Simulation summary

With r²SCAN, we obtain for Y2IrCuGa4 (Amm2, No. 38) a V/N of 17.9 Å3/atom.